Compound & Space group & Case & Functional & Remark & ω_max(Γ) [cm^-1] \\
\hline
tetragonal W3Al4 & I4/mmm, No. 139 & on the lattice of W3Si4 & SevenNet-0 (machine-learned potential) & without LO-TO splitting & 379 \\
trigonal ordered In0.25Ga0.75P0.5Sb0.5 & P3m1, No. 156 & -1.5% biaxial strain in the (0001) plane & r²SCAN & without LO-TO splitting & 356 \\
IrAlO4 & Cmmm & - & PBEsol & without LO-TO splitting & 818 \\
tetragonal LuCoIrGe2 & I-4m2, No. 119 & +0.75% biaxial strain in the (001) plane & HSE06 & without LO-TO splitting & 306 \\